Computed values

compound, space group, case, measured, method, remark, result
GaAgClBr3, P1, -, -, DFT (PBEsol), without LO-TO splitting, highest zone-center phonon frequency 338 cm⁻¹
orthorhombic YbFeO3, Pnma, -, -, DFT (PBEsol), doubtful, density of states within about 0.4 eV of the Fermi level 2.136 states/eV per atom
TaWV2GeSi, Pm, -, -, r2SCAN meta-GGA, -, mean distance from the W site to its 5 nearest neighbours 2.585 Å
TiP2O6F2, P-3, under 1 GPa pressure, -, HSE06+D3, -, lattice constant a 5.144 Å; lattice constant c 6.035 Å; density 2.928 g/cm³; mean distance to the nearest neighbour 1.546 Å; shortest distance from O to its first shell of neighbours 1.501 Å; longest distance from O to its first shell of neighbours 1.501 Å
Zn2Cd2TeS3, Cm, -, -, r2SCAN meta-GGA, -, mean electron effective mass 0.15 electron masses
HfWSSe2Te, P3m1, -, -, rev-vdW-DF2, -, volume 23.1 Å³ per atom
InTi2Hf2, Pmmm, "(001) biaxial strain, ε = -2%", -, r2SCAN meta-GGA, -, "density of states within about 0.2 eV of the Fermi level 1.179 states/eV per atom; mean in-plane stress, positive in tension -3.310 GPa"
BiBaTe2F, C2/m, -, -, HSE06+D3(BJ), -, volume 30.2 Å³ per atom
PdCo, R-3m, -, "PdCo (phase not stated): ordered moment = 1.97 μB (for Co, neutron diffraction)", r2SCAN meta-GGA, -, density of states within about 0.2 eV of the Fermi level 0.993 states/eV per atom; mean Fermi velocity 3.906 10⁵ m/s; spin polarisation near the Fermi level -74.35 %; largest spin moment on one atom 2.115 μB
Ga3OsEu, Pm-3m, -, -, PBE+U, -, net magnetic moment 0.46 μB per atom
Na2TeF6, P-31c, -, -, r2SCAN meta-GGA, -, median energy of the optical transitions 8.501 eV; energy relative to the P312 order -1.555 meV/atom
CuRu4Sr2Sb3, P-4m2, -, -, SevenNet-l3i5 (machine-learned potential), -, volume 21.3 Å³ per atom
Mg2TaO3, P-3m1, -, -, MN15-L, -, density of states within about 0.2 eV of the Fermi level 0.142 states/eV per atom
Ti3Ag, Pm-3m, -, -, r2SCAN meta-GGA, -, lowest optical phonon at the zone centre (negative if imaginary) 157.7 cm⁻¹
Sc2Ba2O5, P4/mmm, -, -, DFT (PBEsol), -, volume 15.4 Å³ per atom
NiIr8, I4/mmm, "(110) biaxial strain, ε = +2%", -, r2SCAN meta-GGA, -, reflectance at 589 nm 75.83 %; refractive index at 589 nm 2.870; refractive index at 193 nm 0.896
face-centered cubic Ar, -, -, "bulk modulus = 2.7 GPa (fcc, low temperature)", HSE06+D3, doubtful: the result may have an error that comes from the set-up or the analysis, bulk modulus 4 GPa
Sn2Ge2SSe3, I4/mmm, under 2 GPa pressure, -, DFT (PBEsol), -, volume 22.7 Å³ per atom
GaLa2O2, I4/mmm, -, -, r2SCAN meta-GGA, -, density of states within about 0.2 eV of the Fermi level 0.987 states/eV per atom
W6Fe7, R-3m, -, -, r2SCAN meta-GGA, doubtful, formation energy 0.13 eV per atom
Zn3Hg3Se5Te, P3m1, -, -, r2SCAN meta-GGA, without LO-TO splitting, highest zone-center phonon frequency 228 cm⁻¹
ZnCd2MgTe4, R3m, "ordering with R3m symmetry, 20% of pairs unlike", -, r2SCAN meta-GGA, -, energy relative to the R3m order with 40% unlike pairs 1.880 meV/atom
Co2RuFeY4, Pm, "(010) biaxial strain, ε = +1.5%", -, DFT (PBEsol), -, net magnetic moment 0.26 μB per atom
Al3B2As4Sb, Cm, -, -, BEEF-vdW, doubtful: it includes the strain energy of another functional's geometry, formation energy -0.09 eV per atom